- tetragonal P42/nmc HfO₂, film constrained in plane to the (111) net of the polar phase, biaxially strained by -3%, in its own energetically favored orientation: LDA (remark: not checked against measurements; the tetragonal cell is distorted, and is tetragonal only on average) calculated Eg 4.8 eV
- 180° (110) wall between ferroelectric domains of Pca21 orthorhombic Hf₀.₅Zr₀.₅O₂, a twin that exchanges a and b, by the operation (b,-a,-c), cations ordered in planes that alternate along c: r2SCAN+rVV10 (remark: not checked against measurements) calculated Eg (of a single domain, on the supercell's k-mesh) 4.5 eV, calculated Eg (with the walls, on the supercell's k-mesh) 4.3 eV, E_VBM − E_VBM(single domain) 0.08 eV, conduction band edge energy referenced to the single-domain conduction band edge -0.17 eV
- wurtzite ZnO co-doped with Li (8.33% of cation sites) and Ga (8.33% of cation sites), fully relaxed, single Zn₄₀Li₄Ga₄O₄₈ SQS: HSE06 (remark: this method missed its lab check) calculated Eg (counting any defect levels) 2.4 eV
- polar Pca2₁ phase of ZrO₂ with 3.12 cat.% Ca and compensating vacancies on 1.56% of O sites, polar-phase (001) in-plane lattice, ε∥ = +3%, this phase in its lowest-energy epitaxial orientation, single quasirandom Zr₃₁CaO₆₃ supercell: r2SCAN (remark: not checked against measurements) calculated Eg (counting any defect levels) 4.0 eV